According to r²SCAN+rVV10, NbVCTe2 [P3m1] has a λ at the reflectance dip of 520 nm and a dip reflectance of 42 %.